When Si3Ge (space group P-4m2) in which Bi replaces 1.04% of the Si atoms (3.8×10²⁰ cm⁻³) (long-range-ordered alloy, q = 0 dopant with periodic images, nearest neighbors 2 Si and 2 Ge, r2SCAN lattice of the undoped host, site point group mm2, no SOC) is calculated with LAK on r²SCAN geometries (remark: the same calculation in HSE06 missed its lab check; another form is close in energy, and other methods may prefer it), the conductivity effective mass along c (pristine host, rigid-band model, same electron density) is 0.368 m_0 and the free-carrier optical mass for light polarized perpendicular to c (rigid-band host, equal electron concentration) is 0.487 m_0.
We ran LAK on r²SCAN geometries on the P63mc phase of InN incorporating 2.0×10²¹ C atoms per cm³ in place of 6.25% of its In atoms (periodic array of neutral dopants, undoped r2SCAN lattice, site symmetry m, no SOC) (remark: the same calculation in HSE06 missed its lab check; the host is distorted throughout the cell) and found that its conductivity effective mass along c (pristine host, rigid-band model, same electron density) is 0.532 m_0 and its free-carrier optical mass for light polarized perpendicular to c (rigid-band host, equal electron concentration) is 0.569 m_0.